Formula & Case & Functional & Remark & Result \\
\hline
Pca2_1 ZrO$_{2}$ (101) slab in vacuum (8 cation layers) & polar axis c, with 1 × (Cl⁻ added on the positive face and H⁺ added on the negative face) per 37 Å² cell & HSE06 on r2SCAN+rVV10 geometries & not checked against measurements; sensitive to the arrangement of H & E$_{vac}$(P+ face) − E$_{vac}$(P− face) 1.24 eV; ΔIP vs. bare film (bulk VBM reference, mean of both surfaces) -0.09 eV \\
free pair of neutral boron and germanium atoms & lowest electronic state found, classical scattering by the repulsive part of the potential, by centre-of-mass energy & scalar-relativistic ωB97M-V & not checked against measurements & elastic momentum-transfer cross section Q$_{m}$ at 100 eV 2.07 Å²; elastic momentum-transfer cross section Q$_{m}$ at 300 eV 1.11 Å²; elastic momentum-transfer cross section Q$_{m}$ at 1000 eV 0.502 Å²; elastic momentum-transfer cross section Q$_{m}$ at 3000 eV 0.200 Å² \\
gaseous ZrF3Cl⁺ & doublet, cation of: chlorotrifluorozirconium & ωB97X-D3(BJ) & - & center–ligand internuclear distance R(Zr–F) 1.855 Å; zirconium–chlorine distance 2.668 Å; smallest Cl–Zr–F bond angle 97 degrees; maximum Cl-Zr-F angle 109 degrees; smallest fluorine–zirconium–fluorine angle 113 degrees; maximum F–Zr–F valence angle 114 degrees \\
one Co adatom at the A step of Cu(111), the step with a square microfacet & - & GGA-PBEsol & - & adatom energy at the step bottom relative to the terrace -0.875 eV \\